[r²SCAN] Au4Ag2ZnCd (I4/mmm) (remark: doubtful: the cell and its end members may not have kept one structure): mixing energy relative to Au2AgZn and Au2AgCd in the P4/mmm structure = 20.69 meV/atom